DFT results

r²SCAN-D4//ωB97X-D3(BJ) run on the gas-phase dissociative electron attachment e⁻ + Al(OH)(Me-amd)2 → Al(Me-amd)2⁻ (rearranged) + OH, Me-amd: N,N'-dimethylacetamidinato (remark: not checked against measurements) finished: thermochemical threshold at 0 K = 5.28 eV
ωB97M-V//ωB97X-D3(BJ) run on gas-phase dissociative ionization e⁻ + Co(CO)(NO)(thf) → Co(CO)(thf) + NO⁺ + 2 e⁻, thf: tetrahydrofuran (remark: not checked against measurements; spin-contaminated) finished: thermochemical threshold at 0 K = 11.00 eV
ωB97M-V//ωB97X-D3(BJ) run on the gas-phase dissociative electron attachment e⁻ + SnH3(hmds) → SnH3⁻ + hmds, hmds: bis(trimethylsilyl)amido (remark: not checked against measurements) finished: thermochemical threshold at 0 K = 1.55 eV
r²SCAN-D4//ωB97X-D3(BJ) run on gas-phase dissociative ionization e⁻ + GaH2(NMe2) → GaH2 + NMe2⁺ (rearranged) + 2 e⁻ (remark: not checked against measurements) finished: thermochemical threshold at 0 K = 9.21 eV